Computed values

Compound; Symmetry; Case; Method; Remark; Result
niobium monocarbide (NbC); Fm-3m, cubic; vacancy-mediated migration of Mn, Nb-site species + V_Nb pair, chemical-potential range cut off by elemental precipitation or spontaneous vacancies, stability against other compounds not imposed; optB86b-vdW on r²SCAN geometries; "the same calculation in r2SCAN missed its lab check; diffusion in real samples may be far faster"; "diffusion activation energy at the equilibrium vacancy concentration under Nb-rich conditions 7.75 eV; diffusion activation energy at the equilibrium vacancy concentration under C-rich conditions 7.63 eV"
phosphorus-doped oxide (PSG) with 1 P per 8 Si (Si32P4O74 cell); -; reaction P-O + CH3OH → P-OCH3 + H-O of one molecule with one P-O bond, single representative site, bond length 1.56 Å, bond angle 124° at the leaving O, nearest neighbors 4 O for the attacked P and 1 P and 1 Si for the leaving O; PBE0-D3(BJ) on r²SCAN+rVV10 geometries; the glass is a bond-switching model; "calculated Γ-point band gap of the cell before the molecule is introduced 7.93 eV; calculated Γ-point band gap of the supercell in the pre-reaction complex 6.96 eV"
2H-MoS2; P63/mmc; F on S's site next to Ti on Mo's site, 2H polytype, at the measured lattice, charge -1, atom: Ti with 1 F at 2.17 Å and 5 S at 2.39 to 2.40 Å, part of the defect; DFT (r2SCAN); -; Ti Bader charge q (ground state) 1.65 e
Si–N bond-breaking step in the wet etching of SiCN (modeled by the Si(CH3)3-NHSiH3 cluster) by aqueous HF with HCl; -; direct mechanism with no adduct intermediate, 3 additional explicit waters, preformed etchant complex at 1 mol/L; PBE0-D3(BJ)/SMD//B3LYP-D4; "this method missed its lab check; the change with temperature is unreliable; ωB97M-V's Si-N barriers are far below those from measured etch rates"; common logarithm of the transition-state theory (TST) rate per bond per second with 1 molar pre-associated etchant at 80 °C 6.1
4H-silicon carbide; -; P_C–P_Si complex, 4H polytype, charge 0, Cs symmetry, local vibrational mode: the 2nd highest of 3, mostly of atoms other than the defect's P, in a phonon gap; RPBE at r²SCAN's lattice; its lab check passed, but had no case like this; harm. freq. 711 1/cm
amorphous In-Zn oxide (In:Zn = 1:5); -; "O atom (neighbours Zn at 2.03 Å (which has 4 O), In at 2.15 Å (5 O), In at 2.21 Å (5 O), In at 2.28 Å (6 O); 2.7 Å from the defect) at an O vacancy (charge 0; the missing O was bonded to 1 In and 3 Zn; nearest metals Zn at 1.7 Å, Zn at 1.8 Å, Zn at 2.1 Å, In at 2.2 Å and Zn at 2.9 Å), 1 eV broadening, energy scale calibrated to ZnO's measured peak"; LAK with a full core hole on r²SCAN geometries; "such values missed their lab check; a learned potential made the glass; it may ionize in a larger cell"; "E_onset (O K-edge, σ = 0.25 Mb) 531.23 eV; centre of gravity of the oxygen K-edge X-ray absorption spectrum over 528–548 eV 538.16 eV; energy of the 1st of 3 peaks in the oxygen K-edge X-ray absorption spectrum 532.5 eV; O K-edge NEXAFS peak energy (2nd peak out of 3) 537.8 eV; energy of the 3rd of 3 peaks in the O K-edge XAS spectrum 542.2 eV"
Mo substituting for Si at the Σ5 (310)[001] symmetric tilt grain boundary in fluorite CoSi2; -; one solute atom per 0.89 nm²; DFT (r2SCAN); "not checked against measurements; the solute relaxes over 1 Å off that site"; energy of the solute at its most stable segregation site minus that on a substitutional site in bulk CoSi2 -0.90 eV
rock salt GaN with P on 4.17% of the anion sites; -; Ga48P2N46 periodic cell, no epitaxial constraint, relaxed lattice; HSE06 on r²SCAN+rVV10 geometries; this method missed its lab check; calculated energy gap (counting any defect levels) 2.41 eV
vacuum-separated Hf0.5Zr0.5O2 (112) slab containing 8 cation planes and constructed from the tetragonal structure (space group P42/nmc); -; top and bottom each with 1 replacement(s) of one O by 2 Cl per 37 Å² cell, alternating atomic layers of Hf and Zr, (hkl) in the 3.6 × 3.6 × 5.2 Å setting; r²SCAN+rVV10; "not checked against measurements; it may have no barrier to the lower form; only metastable"; "surface stress component parallel to the 5.06 Å lattice vector (positive = tensile) -1.96 N/m; surface stress τ transverse to the 5.06 Å unit-cell edge (τ > 0 tensile) 2.07 N/m; unsigned shear surface stress along the cell's 5.06 Å side 0.95 N/m"
the reaction SiH3Cl* → SiH2Cl* + H* on Si-terminated C54-TiSi2(111) precovered with 5.9 I per nm²; -; 1.36 nm² cell; harmonic transition-state theory on RPBE//rev-vdW-DF2; "the layer has a lower arrangement that the search missed; the saddle has no imaginary mode on a rigid slab; the surface itself rearranges; the layer rearranges into a higher form than its reference, and a lower one may exist; any barrier to entering the layer is left out"; base-10 logarithm of the reaction probability per incident gas molecule at 300 °C, if not blocked by the layer -15.7
Ge(100)-(2×1), with one H on each dimer atom; -; "etch step H(g) → H (on the site's neighbour Ge), with the surface's Ge-Ge parted (the first reaction of H• near the Ge-Ge back bond of (*Ge)2GeH2; once the site has reacted with 1 H2), 1.28 nm² cell"; r²SCAN+rVV10; -; bond length d_Ge–H in the product for the bond formed in the reaction 1.56 Å
bare monoclinic HfO2(-111); -; one impact of a neutral 25 eV Xe atom, incident along the normal, aimed at a point 0.1 Å from the highest Hf atom, on a line that passes 1.69 Å from O at the top and 0.10 Å from Hf 0.9 Å below the top, slab at 0 K, depths below the host's highest atom, negative above it; r²SCAN molecular dynamics; "the total energy wasn't well conserved; one trajectory, not a mean"; "projectile kinetic energy at 1.3 fs 25.03 eV; projectile kinetic energy at 11.6 fs 25.06 eV; projectile kinetic energy at 22.3 fs 24.99 eV; projectile kinetic energy at 33 fs 24.23 eV; projectile kinetic energy at 43.8 fs 19.35 eV; projectile kinetic energy at 55.7 fs 3.26 eV"